Computed values

formula	symmetry	theory	remark	conduction-band effective mass [m_e]
Zn₆SSe₅	No. 156	PBEsol	-	0.10
ScIn3O6	Cm	PBE	-	0.26
Ti₃SrBa₂O₉	No. 65	vdW-DF-C09	-	0.56
TaBiSr₂O₆	No. 148	r2SCAN	doubtful	0.54